At the DFT-PBEsol level, Sn3PtS8 (R-3m) (+0.8% biaxial strain in the (0001) plane) shows an elastic strain energy of 0.730 meV/atom and a direction-averaged in-plane stress σip (positive for tension) of 0.706 GPa.

According to PET-OMAD-S (machine-learned potential), delafossite CuTaN2 (R-3m) (+0.8% biaxial strain in the (10-10) plane) has an elastic strain energy of 2.179 meV/atom and a direction-averaged in-plane stress σip (positive for tension) of 3.534 GPa.